DFT results

With r²SCAN+rVV10, we obtain for a Cl atom (in BCl2; bonded to B; accepting 2 H bonds from N; one of 2 alike) of the adsorbed product of the step N-H* + BCl3 → N-BCl2* + HCl on TiN(111), with a full layer of NH in the places of the next N (coverage 1.08 per nm²) (remark: an idealized termination; the product may have lower forms) a bond length d(Cl-B) of 1.82 Å, a shortest accepted hydrogen-bond distance r(H···A) with N as donor of 2.45 Å and a height above the topmost non-hydrogen atom of the adsorbate-free surface of 2.6 Å.